Calculated properties

crystal, case, method, remark, result
"hexafluorobutadiene adsorbed on bare Ge(100), with buckled dimers (p(2×2))", "coverage 0.78 per nm², intact", r2SCAN+rVV10, -, deformation energy of the surface 0.76 eV; deformation energy of the adsorbate 2.67 eV; interaction energy of the deformed adsorbate and surface -5.67 eV; nonlocal dispersion term of the adsorption energy -0.43 eV
the reaction CHC* → C2* + H* on Ru(0001) precovered with 11.8 F per nm², 1.02 nm² cell, r2SCAN+rVV10//rev-vdW-DF2, "the same calculation in rev-vdW-DF2 missed its lab check on clean surfaces' barriers; the layer rearranges into a higher form than its reference, and a lower one may exist", "activation barrier from the adsorbed reactant 1.85 eV; reverse activation barrier from the separately adsorbed products 0.41 eV; energy of the transition state less that on the clean surface, both relative to the gas 2.62 eV"
wurtzite AlN with Ca on 16.7% of the cation sites and Hf on 16.7% of the cation sites, "(0001) film at -2% biaxial strain, one quasi-random Al32Ca8Hf8N48 cell", r2SCAN+rVV10, -, volume per cation site 23.72 Å³; c/a ratio 1.622; mean internal parameter u 0.3809; mean in-plane stress (positive if tensile) -6.0 GPa
distorted form of the adsorbate-free c-TaN(100) surface, "F atom (bonded to Ta of the surface; F-surface Ta 1.88 Å) of reacted hexafluorobutadiene (split into C4F2 (on N and Ta) and 4 × F (on Ta)), coverage 0.65 per nm²", RPBE ΔSCF on r2SCAN+rVV10 geometries, "its lab check passed, but had no case like this; the thin slab distorts; the surface is metastable, as it has a lower form; the slab is probably too thin, so it may be 0.4 eV off; other products may be lower", "core-level F 1s binding energy (from the Fermi level, calibrated to one measured line) 684.60 eV"
CNC(CH2)NC(ads) → CH2CNC(ads) + CN(ads) on mixed-terminated (Co/Si) CoSi(100), -, harmonic transition-state theory on rev-vdW-DF2, this method missed its lab check on barriers, "log10 of the forward rate constant in s⁻¹ (200 °C) 1.6; log10 of the forward rate constant in s⁻¹ (300 °C) 3.4; log10 of the forward rate constant in s⁻¹ (400 °C) 4.8; log10 of the backward rate constant in s⁻¹ (300 °C, per site at unit coverages) 2.6"
"methylated amorphous SiO2 (a model of SiOCH), with 2.8 Si-CH3 and 1.4 OH per nm², carrying the product of O-H* + Ru(EtCp)(dmpd) → O-Ru(EtCp)* + Hdmpd", "H2 adsorbed, 1.45 nm² cell", r2SCAN+rVV10, not checked against measurements; one patch of a glass that a learned potential made; the precursor's own reaction is doubtful; the slab may have a lower form, molecular adsorption energy (negative if bound) -0.52 eV
N dangling bond (backed by three Ga) with added H near the interface of SiO2 on the polar faces of Al0.25Ga0.75N, "1.1 Å into the Al0.25Ga0.75N from interface 2, the N face, (000-1), of Al0.25Ga0.75N against SiO2", TASK, one site in one model; shallow levels aren't counted; a lower structure may be missing, stable charge across the gap of Al0.25Ga0.75N 0.00 e
gas-phase Mo(CO)4(N2)⁺ production via e⁻ + Mo(CO)5(N2) → Mo(CO)4(N2)⁺ + CO + 2e⁻, -, PBE0-D3(BJ)//ωB97X-D3(BJ), not checked against measurements, thermochemical threshold energy at 0 K 9.80 eV
molecular O2 at an interstitial site in a-InGaZnO4 with a reduced density of 5.53 g/cm³, "at a site beside a void where it rests at charge 0 as a triplet O2 molecule, with O bonded to no metal, and O bonded to no metal", DFT (r2SCAN), "a learned potential made the glass; not checked against measurements, and a related check on crystals missed; one site in one model; includes a lasting rearrangement of the glass", transition level below conduction band (0/-2) 0.54 eV; transition level below conduction band (0/-1) 0.85 eV; transition level below conduction band (-1/-2) 0.23 eV
the reaction Al(CH2CHCH2)(N(CH3)2)* → Al(N(CH3)2)* + CH2CHCH2* on Al/Ir-terminated IrAl(110), -, rev-vdW-DF2, this method puts whole depositions too far uphill, reaction energy (each species adsorbed separately) -0.38 eV
single Y atom adsorbed on a suspended h-BN monolayer, -, r2SCAN+rVV10 + SOC, the conduction band edge is a weakly bound state; such values missed their lab check, transition level below conduction band (+2/+1) 6.32 eV; transition level below conduction band (+1/0) 3.09 eV
gaseous Zr(SH)3, name: tris(sulfanyl)zirconium, binary-encounter-Bethe (BEB) theory on Hartree-Fock orbitals with an ωB97M-V threshold, not checked against measurements; Hartree-Fock's electronic state may differ from DFT's, "electron-impact ionization rate coefficient (Maxwellian electrons, kT = 2 eV) 8.1e-16 m³/s; electron-impact ionization rate coefficient (Maxwellian electrons, kT = 3 eV) 5.4e-15 m³/s; electron-impact ionization rate coefficient (Maxwellian electrons, kT = 5 eV) 3e-14 m³/s; electron-impact ionization rate coefficient (Maxwellian electrons, kT = 10 eV) 1.4e-13 m³/s"
"Br-covered Si(100) at 5.1 Br atoms/nm², starting from the clean p(2×2) buckled-dimer surface", "removal of one surface atom as SiBr2(g), 1.18 nm² cell", r2SCAN+rVV10, not checked against measurements; an upper bound, "removal energy (at the easiest site found, with any ligands taken from the surface) 5.51 eV"
bare (110) face of RuAl, "surface Ru atom (bonded to H, 6 Al and 4 Ru, and to S of the adsorbate; 0.1 Å above the adsorbate-free surface's top heavy atom; one of 2 alike) beside reacted H2S (split into S (on Al and Ru) and 2 × H (on Ru)), coverage 1.00 per nm²", PBEsol ΔSCF on r2SCAN+rVV10 geometries, "its lab check passed, but had no case like this; its calibration, in a metal, may not carry over; other products may be lower", "core-level Ru 3d5/2 binding energy (from the Fermi level, calibrated to one measured line) 279.10 eV"
amorphous Ga-Zn oxide (Ga:Zn = 1:2), "O atom (bonded to 2 Ga and 1 Zn at 1.87 to 2.04 Å), defect-free, quenched sample 2", r2SCAN with semicore states, such values missed their lab check; a learned potential made the glass, quadrupole coupling C_Q of ¹⁷O 5.27 MHz
O dangling bond (backed by one Si) near the interface of SiO2 on Si(001), "3.8 Å into the amorphous SiO2 from interface 1, total charge 0, reaction: O-H + H′2 → O-H′ + HH′", r2SCAN + transition-state theory with a kT/h prefactor, one path at one site in one model; the reactants have a lower arrangement; the same calculation in HSE06 missed its lab check, log10 of the zero-point-corrected forward rate per second (at 125 °C) -20.9; log10 of the zero-point-corrected forward rate per second (at 400 °C) -6.9